At the r2SCAN+rVV10 level, Rb₂TeCl₄ [I4/mmm, No. 139] shows a volumetric mass density of 3.18 g/cm3, an energy above the lowest-energy combination of other phases of 47 meV atom⁻¹ and an energy of cohesion of 2.95 eV/atom.

According to DFT (r2SCAN), Sn₃Ba₄O₁₀ [Cmce, No. 64] has a volumetric mass density of 6.37 g/cm3, an energy above the lowest-energy combination of other phases of 80 meV atom⁻¹ and an energy of cohesion of 5.17 eV/atom.

At the DFT (r2SCAN) level, Al₃CoHf₂ [P6₃/mmc, No. 194] shows a volumetric mass density of 8.53 g/cm3, an energy above the lowest-energy combination of other phases of 0 meV atom⁻¹, an energy of cohesion of 5.23 eV/atom and a density of states at the Fermi energy of 0.50 per eV per atom.

According to DFT (r2SCAN), Be35ReO36 [Cm] has a volumetric mass density of 3.52 g/cm3, an energy above the lowest-energy combination of other phases of 119 meV atom⁻¹ and an energy of cohesion of 6.18 eV/atom.